Computed values

crystal & symmetry & functional & E$_{form}$ [eV atom⁻¹] \\
\hline
TiSn$_2$Se$_6$ & C2/m & vdW-DF2 & -0.49 \\
PdCoHf$_4$ & P4/mmm & PBEsol & -0.37 \\
In2Ga4Sb5P & Cm & PBEsol & -0.10 \\
Cd2MgS3 & P63mc & r²SCAN & -1.11 \\